Simulation summary

Calculations on matteuccite (NaHSO4·H2O) with DFT-r2SCAN yield a mean Na Bader volume of 8.6 Å^3, a mean H Bader volume of 1.8 Å^3, a mean S Bader volume of 3.7 Å^3 and a mean O Bader volume of 17.6 Å^3.

With DFT-r2SCAN, we obtain for Ca6 Ga1 N5 in P63/mcm a mean Ca Bader volume of 13.8 Å^3, a mean Ga Bader volume of 15.8 Å^3 and a mean N Bader volume of 21.9 Å^3.

With DFT-r2SCAN, we obtain for As3 La2 Pd4 Zn1 in P-4m2 a mean La Bader volume of 21.7 Å^3, a mean Pd Bader volume of 19.2 Å^3, a mean Zn Bader volume of 14.4 Å^3 and a mean As Bader volume of 19.8 Å^3.

With DFT-r2SCAN, we obtain for Cr3 Fe1 Zr2 in Amm2 a mean Zr Bader volume of 15.7 Å^3, a mean Cr Bader volume of 16.3 Å^3 and a mean Fe Bader volume of 16.6 Å^3.

Calculations on Co1 Ga4 Sm1 in Cmcm with DFT-r2SCAN yield a mean Sm Bader volume of 18.4 Å^3, a mean Co Bader volume of 14.3 Å^3 and a mean Ga Bader volume of 17.5 Å^3.

With r2SCAN+rVV10, we obtain for C11H14N2O4S in P21 a mean C Bader volume of 9.9 Å^3, a mean H Bader volume of 5.7 Å^3, a mean O Bader volume of 17.2 Å^3, a mean N Bader volume of 14.1 Å^3 and a mean S Bader volume of 5.6 Å^3.

Calculations on LiTl3Cl6 in P21/c with r2SCAN+rVV10 yield a mean Li Bader volume of 3.7 Å^3, a mean Tl Bader volume of 26.0 Å^3 and a mean Cl Bader volume of 29.1 Å^3.

With DFT-r2SCAN, we obtain for Ga1 Ir2 Zn6 in C2/m a mean Ir Bader volume of 19.6 Å^3, a mean Zn Bader volume of 12.3 Å^3 and a mean Ga Bader volume of 11.5 Å^3.

Calculations on Al2 Ga1 Sb3 in Cc with r2SCAN+rVV10 yield a mean Ga Bader volume of 20.5 Å^3, a mean Al Bader volume of 10.2 Å^3 and a mean Sb Bader volume of 44.3 Å^3.

Calculations on Br4 Mg1 Rb2 in P21/m with r2SCAN+rVV10 yield a mean Rb Bader volume of 29.2 Å^3, a mean Mg Bader volume of 6.2 Å^3 and a mean Br Bader volume of 45.3 Å^3.

With DFT-r2SCAN, we obtain for Ru2 Ta3 V1 in Cmmm a mean Ta Bader volume of 14.9 Å^3, a mean V Bader volume of 11.6 Å^3 and a mean Ru Bader volume of 18.6 Å^3.

With DFT-r2SCAN, we obtain for In1 La1 Mg2 in F-43m a mean La Bader volume of 27.6 Å^3, a mean Mg Bader volume of 16.9 Å^3 and a mean In Bader volume of 43.4 Å^3.

With DFT-r2SCAN, we obtain for inverse Heusler Mn2CoSi in F-43m a mean Mn Bader volume of 10.4 Å^3, a mean Co Bader volume of 11.4 Å^3 and a mean Si Bader volume of 12.5 Å^3.

With DFT-r2SCAN, we obtain for Al1 Ca2 Pt4 Sn3 in P-4m2 a mean Ca Bader volume of 14.5 Å^3, a mean Pt Bader volume of 28.4 Å^3, a mean Al Bader volume of 8.8 Å^3 and a mean Sn Bader volume of 20.6 Å^3.

With DFT-r2SCAN, we obtain for In1 Pd2 Si1 in P21/c a mean Pd Bader volume of 18.1 Å^3, a mean In Bader volume of 18.2 Å^3 and a mean Si Bader volume of 12.5 Å^3.

Calculations on Br8 Ca1 Pb3 in R-3m with r2SCAN+rVV10 yield a mean Ca Bader volume of 14.1 Å^3, a mean Pb Bader volume of 25.2 Å^3 and a mean Br Bader volume of 39.8 Å^3.

Calculations on As1 Ba3 Ga1 in C2/m with r2SCAN+rVV10 yield a mean Ba Bader volume of 35.3 Å^3, a mean Ga Bader volume of 37.2 Å^3 and a mean As Bader volume of 44.1 Å^3.

With DFT-r2SCAN, we obtain for weberite-type Na2MgInF7 a mean Na Bader volume of 8.4 Å^3, a mean Mg Bader volume of 4.4 Å^3, a mean In Bader volume of 11.0 Å^3 and a mean F Bader volume of 15.2 Å^3.

Calculations on Cs4K2SbAs in P-6m2 with r2SCAN+rVV10 yield a mean Cs Bader volume of 44.1 Å^3, a mean K Bader volume of 26.9 Å^3, a mean Sb Bader volume of 69.7 Å^3 and a mean As Bader volume of 62.0 Å^3.

With DFT-r2SCAN, we obtain for Hf1 Ta1 W1 in Imma a mean Hf Bader volume of 15.4 Å^3, a mean Ta Bader volume of 18.9 Å^3 and a mean W Bader volume of 22.5 Å^3.

With DFT-r2SCAN, we obtain for ScMgPt2Al2 in P-3m1 a mean Sc Bader volume of 10.8 Å^3, a mean Mg Bader volume of 5.4 Å^3, a mean Pt Bader volume of 33.4 Å^3 and a mean Al Bader volume of 8.3 Å^3.

Calculations on Br3 F6 Nb1 in P-1 with r2SCAN+rVV10 yield a mean Nb Bader volume of 8.5 Å^3, a mean Br Bader volume of 30.2 Å^3 and a mean F Bader volume of 15.8 Å^3.

Calculations on LaYbS3 in Pnma with DFT-r2SCAN yield a mean La Bader volume of 21.4 Å^3, a mean Yb Bader volume of 14.0 Å^3 and a mean S Bader volume of 29.2 Å^3.

Calculations on Sc5Co4Ir in P4/mmm with DFT-r2SCAN yield a mean Sc Bader volume of 10.5 Å^3, a mean Co Bader volume of 20.1 Å^3 and a mean Ir Bader volume of 24.4 Å^3.

Calculations on Mn1 Pd2 Sc3 in Pmmm with DFT-r2SCAN yield a mean Sc Bader volume of 11.5 Å^3, a mean Mn Bader volume of 23.9 Å^3 and a mean Pd Bader volume of 25.3 Å^3.

With r2SCAN+rVV10, we obtain for C18H14N2O4 in P-1 a mean C Bader volume of 9.5 Å^3, a mean H Bader volume of 5.3 Å^3, a mean O Bader volume of 17.8 Å^3 and a mean N Bader volume of 13.6 Å^3.

With DFT-r2SCAN, we obtain for Al4 Mg1 Ru1 in Pmma a mean Mg Bader volume of 6.4 Å^3, a mean Ru Bader volume of 34.2 Å^3 and a mean Al Bader volume of 14.3 Å^3.

Calculations on Al3 Pd1 Sr2 in P63/mmc with DFT-r2SCAN yield a mean Sr Bader volume of 19.2 Å^3, a mean Pd Bader volume of 30.1 Å^3 and a mean Al Bader volume of 22.2 Å^3.

With DFT-r2SCAN, we obtain for Ca1 Ni1 P2 V1 in I-4m2 a mean Ca Bader volume of 13.7 Å^3, a mean V Bader volume of 10.4 Å^3, a mean Ni Bader volume of 13.1 Å^3 and a mean P Bader volume of 22.8 Å^3.

Calculations on Cu1 F1 Nb1 O3 in P-1 with DFT-r2SCAN yield a mean Cu Bader volume of 10.4 Å^3, a mean Nb Bader volume of 9.5 Å^3, a mean O Bader volume of 14.0 Å^3 and a mean F Bader volume of 13.2 Å^3.

Calculations on Pt7 Sr3 Zn2 in R-3m with DFT-r2SCAN yield a mean Sr Bader volume of 17.1 Å^3, a mean Pt Bader volume of 21.9 Å^3 and a mean Zn Bader volume of 12.1 Å^3.

With r2SCAN+rVV10, we obtain for YMgInSe3 in Cmcm a mean Y Bader volume of 15.2 Å^3, a mean Mg Bader volume of 6.2 Å^3, a mean In Bader volume of 29.7 Å^3 and a mean Se Bader volume of 37.3 Å^3.